Simulation summary

* polar orthorhombic (Pca21) HfO2 with N on 3.12% of the anion sites and compensating vacancies on 1.56% of the O sites, stress-free, Hf32O61N2 cell, lowest unconstrained path found for polarization reversal in 32 formula units: r²SCAN+rVV10 volume per cation site (at the transition state) 33.01 Å³, calculated band gap (at the transition state) 3.86 eV
* orthorhombic Pca2₁ Hf0.5Zr0.5O2, (101) film at -1% biaxial strain, one quasi-random Hf16Zr16O64 cell: r²SCAN+rVV10 volume per cation site 33.11 Å³, mean polar displacement of the anions from their fluorite sites 0.296 Å, mean in-plane stress (positive if tensile) -4.1 GPa
* zinc blende Al0.67Sc0.33N with Be on 6.25% of the cation sites and compensating vacancies on 2.08% of the N sites, stress-free, one quasi-random Al29Sc16Be3N47 cell: r²SCAN+rVV10 volume per cation site 22.90 Å³
* polar orthorhombic HfO2 (space group 29) with a cation-site Ce fraction of 6.25%, (111) film at -2% biaxial strain, one quasi-random Hf30Ce2O64 cell, uniform polarization reversal with the polar and spacer layers swapping roles: r²SCAN+rVV10 volume per cation site (at the transition state) 33.63 Å³, calculated band gap (at the transition state) 2.64 eV
* wurtzite AlN with 4.17% Mg and 4.17% Si on the cation sublattice, stress-free, one quasi-random Al44Mg2Si2N48 cell: r²SCAN+rVV10 volume per cation site 20.79 Å³, c/a ratio 1.602, mean internal parameter u 0.3816
* wurtzite AlN with 16.7% Zn and 8.33% V on the cation sublattice, stress-free, one quasi-random Al36Zn8V4N48 cell, uniform polarization reversal through the layered hexagonal structure: r²SCAN+rVV10 volume per cation site (at the transition state) 20.06 Å³, c/a ratio (at the transition state) 1.276
* wurtzite AlN with B on 16.7% of the cation sites, stress-free, one quasi-random Al40B8N48 cell: r²SCAN+rVV10 volume per cation site 19.10 Å³, c/a ratio 1.604, mean internal parameter u 0.3812
* wurtzite AlN with 25% Mg and 12.5% Ta on the cation sublattice, (0001) film at -3% biaxial strain, one quasi-random Al30Mg12Ta6N48 cell: r²SCAN+rVV10 volume per cation site 21.85 Å³, c/a ratio 1.660, mean internal parameter u 0.3752, mean in-plane stress (positive if tensile) -11.3 GPa
* wurtzite Ga0.75Sc0.25N with Al on 33.3% of the cation sites, stress-free, one quasi-random Ga20Al16Sc12N48 cell, lowest unconstrained path found for polarization reversal in 48 formula units: r²SCAN+rVV10 volume per cation site (at the transition state) 23.62 Å³, c/a ratio (at the transition state) 1.563, calculated band gap (at the transition state) 3.02 eV
* orthorhombic Pca2₁ ZrO2, (001) film at +2% biaxial strain, uniform polarization reversal through the tetragonal structure: r²SCAN+rVV10 volume per cation site (at the transition state) 34.98 Å³, calculated band gap (at the transition state) 4.67 eV
* scandium-doped Hf0.5Zr0.5O2 in the polar Pca2_1 phase, Sc on 6.25% of cation sites with compensating V_O on 1.56% of O sites, (111) film at +1% biaxial strain, one quasi-random Hf15Zr15Sc2O63 cell, uniform polarization reversal with oxygen crossing the cation planes, through Pbcm: r²SCAN+rVV10 volume per cation site (at the transition state) 33.39 Å³, calculated band gap (at the transition state) 3.88 eV
* anion-substituted WZ Al0.67Sc0.33N ([P] = 8.33% of anions), stress-free, one quasi-random Al32Sc16P4N44 cell, lowest unconstrained path found for polarization reversal in 48 formula units: r²SCAN+rVV10 volume per cation site (at the transition state) 24.54 Å³, c/a ratio (at the transition state) 1.537, calculated band gap (at the transition state) 2.09 eV
* polar orthorhombic (Pca21) ZrO2 with 12.5% Ge on the cation sites, the dopants clustered on neighbouring sites, stress-free, Zr28Ge4O64 cell, uniform polarization reversal through the tetragonal structure: r²SCAN+rVV10 volume per cation site (at the transition state) 33.51 Å³, calculated band gap (at the transition state) 4.14 eV
* antipolar orthorhombic (Pbca) HfO2 with Si on 12.5% of the cation sites, stress-free, one quasi-random Hf28Si4O64 cell: r²SCAN+rVV10 volume per cation site 32.25 Å³
* antipolar orthorhombic (Pbca) HfO2 with Ba on 9.38% of the cation sites and compensating vacancies on 4.69% of the O sites, stress-free, one quasi-random Hf29Ba3O61 cell: r²SCAN+rVV10 volume per cation site 34.14 Å³
* polar orthorhombic (Pca21) ZrO2 with Gd on 6.25% of the cation sites and compensating vacancies on 1.56% of the O sites, (001) film at -2% biaxial strain, one quasi-random Zr30Gd2O63 cell, uniform polarization reversal through the tetragonal structure: r²SCAN+rVV10 (remark: 4f levels left out) volume per cation site (at the transition state) 33.48 Å³, calculated band gap (at the transition state) 4.17 eV
* vacancy-compensated Sr-doped Pca2₁ ZrO2 (Sr on 6.25% of cation sites, vacancies on 3.12% of O sites) with the dopants filling adjacent cation planes normal to b in turn, stress-free, Zr30Sr2O62 cell: r²SCAN+rVV10 volume per cation site 34.40 Å³, mean polar displacement of the anions from their fluorite sites 0.273 Å
* magnesium-doped Hf0.5Zr0.5O2 in the polar Pca2_1 phase, Mg on 3.12% of cation sites with compensating V_O on 1.56% of O sites, (001) film at -3% biaxial strain, one quasi-random Zr16Hf15MgO63 cell, uniform polarization reversal with oxygen crossing the cation planes, through Pbcm: r²SCAN+rVV10 volume per cation site (at the transition state) 32.19 Å³, calculated band gap (at the transition state) 4.13 eV
* tetragonal P42/nmc ZrO2 with Si substituting 6.25% of the cations, clamped to the polar phase's (001) plane at +1% biaxial strain, in its own lowest orientation, one quasi-random Zr30Si2O64 cell: r²SCAN+rVV10 (remark: the tetragonal cell is distorted, and is tetragonal only on average) volume per cation site 34.28 Å³, mean in-plane stress (positive if tensile) 4.1 GPa
* Pca2₁ ZrO2 with Y on 6.25% and Ta on 6.25% of the cation sites, clamped to the polar phase's (001) plane at +2% biaxial strain, in its own lowest orientation, one quasi-random Zr28Y2Ta2O64 cell: r²SCAN+rVV10 volume per cation site 34.82 Å³, mean in-plane stress (positive if tensile) 6.0 GPa
* planar-constrained layered hexagonal phase of Al0.75Sc0.25N with 4.17% of the cations replaced by Mg and 4.17% of the anions by O, stress-free, one quasi-random Al34Sc12Mg2N46O2 cell: r²SCAN+rVV10 volume per cation site 21.33 Å³, c/a ratio 1.256
* vacancy-compensated Sc-doped HfO2 (monoclinic, P21/c) with 12.5% Sc on cation sites and 3.12% vacancies on O sites, clamped to the polar phase's (111) plane at +2% biaxial strain, in its own lowest orientation, one quasi-random Hf28Sc4O62 cell: r²SCAN+rVV10 volume per cation site 33.27 Å³, mean in-plane stress (positive if tensile) -2.2 GPa
* yttrium-doped ZrO2 in the polar Pca2_1 phase, Y on 6.25% of cation sites with compensating V_O on 1.56% of O sites, (001) film at -1% biaxial strain, one quasi-random Zr30Y2O63 cell, uniform polarization reversal with oxygen crossing the cation planes, through Pbcm: r²SCAN+rVV10 volume per cation site (at the transition state) 33.23 Å³, calculated band gap (at the transition state) 3.66 eV
* wurtzite-structure ZnO with 16.7% of its cation sites occupied by Mg, (0001) film at +2% biaxial strain, one quasi-random Zn40Mg8O48 cell, uniform polarization reversal through the layered hexagonal structure: r²SCAN+rVV10 volume per cation site (at the transition state) 21.74 Å³, c/a ratio (at the transition state) 1.402, calculated band gap (at the transition state) 1.92 eV